crystal, space group, system, functional, remark, result
β-N4Si3, P63/m, "substitutional Nb on the Si site, charge 0, spin 1/2, about Cs symmetry, nucleus: Si with 4 N at 1.73 to 1.75 Å, 4.58 Å from the atom with the most spin", PBEsol on HSE06 geometries, the isotropic part lacks core polarization, isotropic ²⁹Si hyperfine coupling a -17.5 MHz; axial ²⁹Si hyperfine coupling b (A∥ = a + 2b) -1.08 MHz
amorphous Ga-Zn oxide (Ga:Zn = 5:1), -, "Zn atom (bonded to 4 O; 2.62 Å from the defect) at interstitial H (charge -1; as a hydroxyl; nearest metals Ga at 2.5 Å, Zn at 2.6 Å, Ga at 2.7 Å, Zn at 2.8 Å and Ga at 3.0 Å)", DFT (r2SCAN), "not checked against measurements; a learned potential made the glass; metals trap two of the electrons; without the cell's charged background, about 0.2 eV higher per unit of positive charge; with the core hole its sign may differ", initial-state Zn 1s binding-energy shift (relative to its element's mean in the defect-free film) 0.28 eV; initial-state Zn 1s binding-energy shift (relative to the same atom without the defect) 0.20 eV
"surface step Al(C2H5)2* + CuCl* → Al(C2H5)2Cl* + Cu* on the Al/Cu-terminated (001) surface of η2-CuAl, indexed with b < c < a", -, -, r2SCAN+rVV10//rev-vdW-DF2, this method puts whole depositions too far uphill, reaction energy (each species adsorbed separately) 0.15 eV
O2Zr, Pca21, "polar orthorhombic cell, lattice parameters b < c < a, [010] uniaxial tension, remaining stresses fully relaxed", DFT (r2SCAN), this method missed its lab check, ideal tensile strength (first peak of the true stress) 37.6 GPa; ratio of the ideal strength to the Young's modulus 0.120
Si–N bond-breaking reaction of Si(NH2)(OH)2-N(SiH3)2 (a cluster representing silicon nitride) with F⁻ and NH4⁺ in water, -, "explicit solvation by 3 extra waters, 1 molar etchant in preassociated form, associative channel", r2SCAN-D4/SMD//B3LYP-D4, this method missed its lab check; the change with temperature is unreliable; ωB97M-V's Si-N barriers are far below those from measured etch rates, "log10 of the Eyring rate per bond in s⁻¹ (80 °C, 1 mol/L of preassociated etchant) 5.3"
the aqueous oxidation of the Ge-H bond of GeH(SiH3)2-H (a cluster model of SiGe) by H2O2 with F⁻, -, "3 further explicit waters, etchant at 1 mol/L, its parts already together, one-step oxidation", LC-ωPBE-D3(BJ)/SMD//B3LYP-D4, "this method missed its lab check; the change with temperature is unreliable; B3LYP-D4 and ωB97M-V disagree, so the saddle may be misplaced; ωB97M-V's barriers for Ge and SiGe are far above those from measured etch rates", "log10 of the Eyring rate per bond in s⁻¹ (80 °C, 1 mol/L of preassociated etchant) -16.1"
P_ad on the (111) face of Pt, -, "2.1 P/nm², most stable site", BEEF-vdW on rescaled rev-vdW-DF2 geometries, the same calculation in rev-vdW-DF2 missed its lab check on pure metals, "adsorption energy (P taken from gaseous PH3 minus 3/2 H2, negative if exothermic) -2.21 eV"
wurtzite AlN, P63mc, "K on Al's site, charge -1, spin 1/2, about Cs symmetry, nucleus: N with 3 Al at 1.88 to 1.91 Å and 1 K at 2.29 Å, with the most spin", PBEsol on HSE06 geometries, -, isotropic ¹⁴N hyperfine coupling a 15.1 MHz; axial ¹⁴N hyperfine coupling b (A∥ = a + 2b) 28.2 MHz; quadrupole coupling eQVzz/h of ¹⁴N 3.40 MHz; net spin on the atom (in its Voronoi cell) 0.594 electrons
Al3Os2, I4/mmm, "free-standing 0.63 nm diameter [100] nanowire, 7 atoms per unit cell, composition Al4Os3", RPBE on rescaled r2SCAN geometries, not checked against measurements, "excess energy over the bulk crystal (0 K, surplus atoms referred to Os metal) 1.423 eV/atom; excess energy per nominal surface area (0 K, surplus atoms referred to Os metal) 2.55 J/m²"
β-Ga2O3, C2/m, "substitutional Al on the Ga site complexed with substitutional Mg on the Ga site, charge 0, spin 1/2, on the Ga site with 6 O at a mean 2.00 Å and the Ga site with 6 O at a mean 2.00 Å, about C1 symmetry, nucleus: O with 2 Ga at 1.86 Å and 1 Al at 1.88 Å, 2.65 Å from the atom with the most spin", hybrid DFT (HSE06), -, net p spin on the atom (in its PAW sphere) 0.043 electrons
"hydroxylated α-cristobalite SiO2(101) (single silanols, 4.9 OH/nm²)", -, "reaction O-Sc(C5H5)2* + H2O → O-Sc(C5H5)(OH)* + CpH (co-reactant's ligand exchange; following O-H* + ScCp3 → O-Sc(C5H5)2* + CpH; the grafted Sc is bonded to one O and one OH of the surface), simulation box cross-sectional area: 1.63 nm2", HSE06-D3(BJ)//r2SCAN+rVV10, -, "lowest unoccupied level of the slab (after the step, with any gaseous product gone, relative to vacuum) -1.85 eV"
inward hopping of S at the Ir (111) facet, -, "S areal density 1.7 nm⁻², from the energetically preferred site in the top 2.15 Å to that 2.15–4.3 Å below the surface", r2SCAN+rVV10 on rescaled rev-vdW-DF2 geometries, "not checked against measurements; metastable, as a structure with a displaced host atom lies lower; the saddle leads to a state with a displaced host atom; not the effective barrier, as the route passes a lower minimum that would trap the atom", energy of the saddle point relative to the starting site (without zero-point energy) 2.69 eV
the gas-phase reaction IrHCl2 → IrCl + HCl, -, -, CCSD(T)//PBE0-D3(BJ), not checked against measurements; spin-orbit coupling is treated only roughly; the program warned about an electronic state, reaction enthalpy at 298 K 236.3 kJ/mol
"attack of HF2⁻, accompanied by NH4⁺, that cleaves the Hf–O bond of Hf(OH)3-OHf(OH)3 (a molecular model of HfO2) in water", -, "etchant conc. 1 M, its parts pre-associated, 3 added explicit waters, alternate to the lowest path located, metal takes up the entering group first", PBE0-D3(BJ)/SMD//B3LYP-D4, "this method missed its lab check; the metal has fewer neighbors than in many solids, so may react far more easily than its film; the metal may hold too few waters; ωB97M-V's barriers on metals are below measured ones; forms with a further bridge, which can be much lower, were left out", Gibbs energy barrier at 25 °C (largest rise from the reactants or any minimum reached first) 50.9 kJ/mol
dissociation of adsorbed SiHCl3 into SiHCl2* and Cl* on Si-terminated WSi2(112) (tetragonal phase) bearing 4.8 CH3 per nm², -, slab area 1.24 × 10⁻¹⁴ cm² per cell, harmonic transition-state theory on rev-vdW-DF2, "this method missed its lab check on clean surfaces' barriers; the surface itself rearranges; the layer rearranges into a higher form than its reference, and a lower one may exist; the barrier may be too high, as the path starts above the reactants' lowest state", "log10 of the backward rate constant in s⁻¹ (300 °C, per site at unit coverages) 0.9"
V_Ga near the Al2O3/(110)-oriented In0.5Ga0.5As interface, -, "9.1 Å into In0.5Ga0.5As from interface 2, lower (110) face of In0.5Ga0.5As against Al2O3, site bonded to 4 As", TASK, one site in one model; a metastable level in HSE06; the defect moves or rebonds away from this site; the same calculation in HSE06 missed its lab check, transition level above valence band of In0.5Ga0.5As (+1/0) 0.72 eV; transition level above valence band of In0.5Ga0.5As (0/-1) 0.40 eV